When a surface Al atom (bonded to H and 3 N; 0.1 Å above the adsorbate-free surface's top heavy atom; one of 2 alike) beside reacted Si2H6 (split into H4Si2 (on N) and 2 × H (on Al)) on AlN(10-10) (clean surface) (surface coverage 1.08 nm⁻²) is calculated with r2SCAN+rVV10 (remark: other products may be lower), the bond length d(Al-H) is 1.60 angstrom, the d_min(Al–N) is 1.88 angstrom and the maximum Al–N bond length is 1.98 angstrom.
We ran r2SCAN with a full core hole on an O atom (neighbours Zn at 1.94 Å (which has 4 O), Zn at 1.94 Å (5 O), Zn at 2.10 Å (4 O), In at 2.19 Å (6 O)) in amorphous In-Ga-Zn oxide (In:Ga:Zn = 2:1:3) (defect-free, quenched sample 6, 1 eV broadening, energy scale calibrated to ZnO's measured peak) (remark: such values missed their lab check; a learned potential made the glass) and found that its O K-edge absorption onset at a cross section of 0.25 Mb is 531.81 eV, its center of mass of the O K-edge XAS spectrum between 528 and 548 eV is 538.80 eV, its energy position of peak 1 of 2 in the O K-edge X-ray absorption near-edge structure is 533.7 eV and its O K-edge photoabsorption peak location (no. 2 of 2) is 536.9 eV.
We ran HSE06 on r2SCAN geometries on Ce-doped MgZnO2 (Pmc2₁), 12.5% Ce_Mg, 2.6×10²¹ cm⁻³ (ordered-alloy model without spin-orbit coupling, periodic arrangement of neutral dopant atoms, undoped bulk r2SCAN cell dimensions) (remark: not checked against measurements) and found that its calculated mean energy of the majority-spin Ce f level in the gap (above the valence band edge) is 2.63 eV, its calculated bottom of the majority-spin Ce f level in the gap (above the valence band edge) is 2.63 eV, its calculated top of the majority-spin Ce f level in the gap (above the valence band edge) is 2.63 eV, its filling of the majority-spin Ce f level in the gap is 100 % and its share on Ce of the majority-spin Ce f level in the gap is 99 %.
When the reaction Sc(Me-amd)3* → Sc(CH3NC(CH3)NCH2)(Me-amd)2* + H* on Al/Sc-terminated Al3Sc(111) precovered with 3.4 C2H5 per nm² (2.03 nm² cell, Me-amd: N,N'-dimethylacetamidinate) is calculated with RPBE//rev-vdW-DF2, the transition-state energy referenced to the vapor-phase reactant is 3.78 eV and the ΔE_a,app (covered − clean), with gas-phase reference states is 2.38 eV.
We ran HSE06 on r2SCAN geometries on an O atom (bonded to 2 In and 1 Ga; 3.78 Å from the defect) at interstitial H (charge -1; as a hydroxyl; nearest metals Ga at 2.3 Å, Zn at 2.6 Å, Ga at 2.6 Å, In at 2.8 Å and Zn at 2.9 Å) in a-InGaZnO (In:Ga:Zn = 1:4:1) (remark: such values missed their lab check; a learned potential made the glass; metals trap two of the electrons, and in HSE06 such forms are almost never as stable as charge +1; includes a lasting rearrangement of the glass) and found that its ¹⁷O C_Q is 4.94 MHz.
We ran rev-vdW-DF2 on the band of the O-C stretch of CH3 bonded to O (the 3rd highest in wavenumber of 3 such; one mode per cell) at the reacting site before the step O-Hf(OMe)3* + H2O → O-Hf(OH)(OMe)2* + MeOH (earlier: Hf(OMe)4 monomer binds at O-H and loses OMe as MeOH) on Q³ α-cristobalite SiO2(101) surface (4.9 SiOH nm⁻²) (in-plane cell area of 1.6 nm²) and found that its mean length of the bonds involved in the stretch is 1.431 angstrom.
When a C atom (in C8H13Pt; bonded to 3 C and Pt) of the adsorbed product of the step Pt(MeCp)Me3 → Pt(MeCp)Me2* + Me* on pristine Al(111) (surface coverage 0.91 nm⁻²) is calculated with PBEsol ΔSCF on r2SCAN+rVV10 geometries (remark: not checked against measurements; the product may have lower forms; a charge-transfer final state, so the main line may lie higher), the core-level C 1s binding-energy shift (relative to C bonded to 3 C and Pt in gaseous Pt(MeCp)Me3, after adding the adsorbate-free surface's work function) is -1.45 eV.
When the reaction Si-CH3 + CH3OH → Si-OCH3 + CH4 of one molecule with one Si-CH3 bond in non-crystalline SiC hydrogenated to 42 at.% H (cell formula Si40C44H60) (at one typical 1.88 Å bond of the attacked SiC4 unit, leaving-group C attached to 3 H and 1 Si, its other bonds at 106°, 108° and 120° to this one) is calculated with rev-vdW-DF2 on r2SCAN+rVV10 geometries (remark: not checked against measurements; the glass is a bond-switching model), the energy of the pre-reaction complex relative to the gas-phase molecule and the bare glass is 0.53 eV.
When a Ga atom (bonded to 4 O; 2.98 Å from the defect) at interstitial H (charge -1; as a hydroxyl; nearest metals Ga at 2.4 Å, Ga at 2.5 Å, In at 2.6 Å, Ga at 3.0 Å and Ga at 3.1 Å) in amorphous ternary oxide containing indium and gallium in a mole ratio of 1 to 5 is calculated with LAK on r2SCAN geometries (remark: such values missed their lab check; a learned potential made the glass; metals trap two of the electrons, and in HSE06 such forms are almost never as stable as charge +1), the ⁷¹Ga quadrupole coupling C_Q (eQV_zz/h) is -12.5 MHz.
When an O atom (neighbours In at 2.06 Å (which has 5 O), In at 2.11 Å (5 O), In at 2.15 Å (5 O)) in a-InGaZnO (In:Ga:Zn = 10:1:1) (quenched structure 5, no defects) is calculated with LAK ΔSCF on r2SCAN geometries (remark: not checked against measurements; a learned potential made the glass), the O 1s core-level shift (CLS) from the mean O binding energy in the pristine film is -0.54 eV.
We ran HSE06 + one-dimensional multiphonon theory on a pair made of a missing Ga atom and F on the O site (V_Ga–F_O) in monoclinic gallium oxide (4 O around the Ga site (mean 1.84 Å) and 3 Ga around the O site (mean 1.91 Å), M = 1 μ_B for charge -1, 0 μ_B for charge -2, charge -1 in its metastable form) (remark: the carrier changes its orbital on the way; such values missed their lab check badly, and real capture can be far faster) and found that its direct nonradiative multiphonon electron capture cross section at T = 300 K, initial charge state -1 is 1.6e-20 cm², its direct nonradiative multiphonon electron capture cross section at T = 150 K, initial charge state -1 is 8e-22 cm², its direct nonradiative multiphonon electron capture cross section at T = 450 K, initial charge state -1 is 1.4e-19 cm², its C_n (300 K, direct multiphonon capture, defect charge q = -1 before capture) is 3.7e-13 cm³/s and its apparent activation energy for thermally activated electron capture, from σ_n(T) near 300 K, capture at charge -1 is 0.13 eV.
When an N atom (bonded to 2 C and Zr, and to Ru of the surface; one of 3 alike) of intact adsorbed Zr(NEtMe)4 on pristine Ru(0001) (surface coverage 0.63 nm⁻²) is calculated with r2SCAN ΔSCF on r2SCAN+rVV10 geometries (remark: not checked against measurements), the core-level N 1s binding-energy shift (relative to N bonded to 2 C and Zr in gaseous Zr(NEtMe)4, after adding the adsorbate-free surface's work function) is 0.93 eV, the initial-state part of the N 1s shift (relative to N bonded to 2 C and Zr in gaseous Zr(NEtMe)4, after adding the adsorbate-free surface's work function) is 3.08 eV and the final-state (screening) part of the N 1s shift (relative to N bonded to 2 C and Zr in gaseous Zr(NEtMe)4, after adding the adsorbate-free surface's work function) is -2.15 eV.
When the gas-phase abstraction reaction of WO2Cl2 with SiCl3 to give WO2Cl and SiCl4 is calculated with ωB97M-V//ωB97X-D3(BJ) (remark: this method missed its lab check on activation energies; strong spin-orbit coupling is left out), the Δ‡H at 298 K (doublet PES, referenced to separated reactants) is 10.5 kJ/mol.
When an Pt atom occupying an Cu site in amorphous Cu50Zr50 (averaged over sites) is calculated with RPBE on r2SCAN geometries (remark: not checked against measurements; a learned potential made the glass; sites were chosen for an easy hop of the host's atom), the E_bind to an adjacent Cu vacancy (> 0 for attraction) is 0.14 eV.
When an O atom (bonded to 1 In, 1 Ga and 2 Zn; 2.80 Å from the defect) at interstitial H (charge +1; as a hydroxyl; nearest metals Ga at 2.4 Å, Ga at 2.5 Å, Zn at 2.6 Å, Zn at 2.7 Å and Ga at 2.9 Å) in a-InGaZnO (In:Ga:Zn = 1:3:6) is calculated with HSE06 on r2SCAN geometries (remark: such values missed their lab check; a learned potential made the glass), the ¹⁷O C_Q is -2.11 MHz.
We ran rev-vdW-DF2 with spin-orbit coupling on a 4-layer stack of WSi2N4 in AbBcBbA CaAbAaC AbBcBbA BcCaCcB stacking (stacking written from the bottom layer up, anion sites capitalized) (remark: not checked against measurements) and found that its site-averaged electrostatic potential difference φ_2 − φ_1 (layers indexed bottom to top) is -132.3 mV, its site-averaged electrostatic potential difference φ_3 − φ_2 (layers indexed bottom to top) is 136.4 mV and its site-averaged electrostatic potential difference φ_4 − φ_3 (layers indexed bottom to top) is 135.6 mV.
When 2H-MoTe2 (P63/mmc) substitutionally doped with fluorine to 2.6×10²⁰ cm⁻³ (1% of the tellurium sites) (bulk vdW solid, neutral dopant array, undoped-host lattice parameters from r2SCAN+rVV10, site point group m, SOC off) is calculated with LAK on r2SCAN+rVV10 geometries (remark: not checked against measurements; another form is close in energy, and other methods may prefer it), the dopant-induced VB edge shift (host-core reference) is 0.001 eV, the valence-band-edge spectral weight after doping is 98 %, the F share of the VB edge is 0.1 %, the exchange splitting of the valence band maximum (minority minus majority spin) is 0.009 eV, the dopant-induced CB edge shift (host-core reference) is 0.006 eV and the CBM spectral weight is 96 %.
We ran DFT-r2SCAN on Se on N's site in Si2CN4 (Aea2) (on the 8b site with 1 C neighbours at a mean 1.21 Å) and found that its Bader charge of the Se atom in charge state +1 is 0.02 e, its Bader charge of the Se atom in charge state 0 is -0.45 e and its Bader charge of the Se atom in charge state -1 is -1.16 e.
When a free-standing 1.19 nm thick (0001) film of Co (P63/mmc) (6 atomic layers, with 9.6 N atoms/nm² adsorbed in an ordered layer on the top face, 300 K, current along [11-20], by projection on atomic spheres) is calculated with DFT-PBEsol, the ballistic conductance projected onto the N adsorbate, normalized to the total is 2.5 %, the ballistic conductance projected onto layer 1 from the top, normalized to the total is 20.6 %, the ballistic conductance projected onto layer 2 from the top, normalized to the total is 15.3 %, the ballistic conductance projected onto layer 3 from the top, normalized to the total is 14.0 %, the ballistic conductance projected onto layer 4 from the top, normalized to the total is 17.0 % and the ballistic conductance projected onto layer 5 from the top, normalized to the total is 13.3 %.
We ran rev-vdW-DF2 with HSE06 band edges on B on the As site (B_As) in luzonite Ga3AlAs4 (ordered alloy, elemental reference states for all atomic chemical potentials) (remark: not checked against measurements) and found that its E_form (E_F at midgap) is 2.02 eV and its most stable charge state with the Fermi level at midgap is -2 e.
We ran ωB97M-V/C-PCM//B3LYP-D4 on Si–Ge bond cleavage in SiH2(GeH3)-GeH3 (a cluster model of SiGe) by F⁻ in aqueous solution (1 M etchant, 6 more waters treated explicitly, associative channel) (remark: this method missed its lab check) and found that its Gibbs free energy of association of the separated reactants into the reactant complex at 25 °C is 33.4 kJ/mol, its Gibbs energy of activation Δ‡G for TS1 measured from the isolated reactants (formation of the Si-F bond, 25 °C) is 47.7 kJ/mol, its relative Gibbs energy of intermediate 1 (adduct, 25 °C, separated reactants = 0) is 40.0 kJ/mol, its G(INT2) − G(separated reactants) at 25 °C (bond broken, new group on the center) is 59.0 kJ/mol, its INT3 free energy at 25 °C referenced to infinitely separated reactants (after bond scission, with a new group on the reaction center) is 58.2 kJ/mol and its free energy of the H-transfer transition state TS4 relative to the isolated reactants at 25 °C is 65.3 kJ/mol.
When interstitial O paired with Mn substituting for Cu in copper (Cu) (No. 225) (108-site supercell, pair separation 4.07 Å, 1 common host neighbor, O coordinated by 6 Cu) is calculated with PBEsol on rescaled r2SCAN geometries (remark: not checked against measurements), the E_b (positive if bound) is 0.027 eV.
When an ordered monolayer of the carboxylic acid C7H5F9O2 (R-COOH → RCOO* + H*, R = 1H,1H,2H,2H-perfluorohexyl, H* on a surface anion) on bare (10-10)-oriented GaN surface (2.43 molecules/nm², 2 per cell) is calculated with rev-vdW-DF2 (remark: this kind of calculation missed its lab check), the film thickness from the topmost atom of the uncoated substrate to the topmost atom of the monolayer, ignoring hydrogen is 7.3 angstrom.
We ran PBEsol on HSE06 geometries on Pt on Al's site in α-Al2O3 (R-3c) (charge -1, spin 1, about C3 symmetry, nucleus: Al with 6 O at 1.84 to 2.01 Å, 2.81 Å from the atom with the most spin, mean of 3 alike) and found that its aluminum-27 nuclear quadrupole coupling eQV_zz/h is -1.82 MHz and its N↑ − N↓ in the atom's Voronoi cell is -0.002 electrons.
When one Au adatom at the A step of Os(0001), the step with a square microfacet is calculated with transition-state theory on r2SCAN+rVV10 (remark: this method missed its lab check on barriers; only a scale, as the barrier is under 3 kT), the k_hop,down per path (T = 250 °C) is 7.6e+10 s⁻¹ and the k_hop,down per path (T = 400 °C) is 1.4e+11 s⁻¹.
We ran LAK on r2SCAN geometries on a Ga atom (bonded to 4 O; 2.55 Å from the defect) at interstitial H (charge +1; as a hydroxyl; nearest metals Ga at 2.3 Å, Zn at 2.4 Å, Ga at 2.5 Å, Ga at 2.5 Å and Zn at 2.6 Å) in amorphous ternary oxide containing gallium and zinc in a mole ratio of 2 to 1 (remark: such values missed their lab check; a learned potential made the glass) and found that its ⁷¹Ga quadrupole coupling C_Q (eQV_zz/h) is 12.8 MHz.
When substitutional O at the N site of the Σ5 (310)[001] CSL symmetric tilt boundary in rock-salt TiN (one segregated atom for every 0.57 nm² of boundary) is calculated with DFT-r2SCAN (remark: not checked against measurements), the Rice-Wang change in work of separation per solute atom, solute left in its as-cleaved position (negative if embrittling) is 0.40 eV, the change in ideal work of separation per area, solute remaining where cleavage leaves it is 0.11 J/m2 and the segregation energy at the free surface without solute redistribution after cleavage, zero at a substitutional site in bulk TiN (negative = segregates) is -0.23 eV.
When the gas-phase dissociation V(NtBu)I3⁻ → VI3 + NtBu⁻ is calculated with ωB97M-V//ωB97X-D3(BJ) (remark: not checked against measurements; the double hybrid and the other functionals disagree; far from the other functionals), the D(0 K) is 6.81 eV.
When the V_Sc–He complex in ScAl (No. 221) is calculated with PBEsol on rescaled r2SCAN geometries (remark: not checked against measurements), the common logarithm of the vacancy content per matrix atom that puts half of the He in He–vacancy complexes at 100 °C is -23.4, the common logarithm of the vacancy content per matrix atom that puts half of the He in He–vacancy complexes at 400 °C is -13.0 and the common logarithm of the vacancy content per matrix atom that puts half of the He in He–vacancy complexes at 800 °C is -8.2.
When a free-standing (001) slab of monoclinic (P21/c) HfO2 with 6 cation layers (2×1 surface cell, unpassivated surfaces, 1 Be_Hf and 1 V_O per 53 Å² supercell, dopants in the central layers of the slab) is calculated with r2SCAN+rVV10 (remark: not checked against measurements; the doped film is only metastable), the average bond-vector change from doping in the 1-from-surface cation layer, both-face mean is 0.09 angstrom, the average bond-vector change from doping in the 2-from-surface cation layer, both-face mean is 0.20 angstrom and the average bond-vector change from doping in the 3-from-surface cation layer, both-face mean is 0.29 angstrom.
When Cr on the Ga site (Cr_Ga) in gallium arsenide (GaAs) (charge 0, spin 3/2, about C3v symmetry, nucleus: Ga with 4 As at 2.45 to 2.47 Å, 3.99 Å from the atom with the most spin, mean of 6 alike) is calculated with DD-PBE0 on HSE06 geometries (remark: the isotropic part lacks core polarization), the Fermi contact term for ⁶⁹Ga is 25.0 MHz and the ⁶⁹Ga anisotropic hyperfine parameter b (A∥ = a + 2b) is 0.12 MHz.
We ran r2SCAN on r2SCAN+rVV10 geometries on a free-standing (001) film of 6 cation layers cut from tetragonal (P42/nmc) Hf0.5Zr0.5O2 (indexed on a 3.6 × 3.6 × 5.2 Å cell, Hf and Zr in alternate planes, with 1 × (O added as a peroxide) on each face per 26 Å² cell) (remark: not checked against measurements; the bare film is only metastable; it may have no barrier to the lower form; only metastable) and found that its E_ads per O bound as peroxide (vs. bare film + O2, negative if favorable) is 0.062 eV.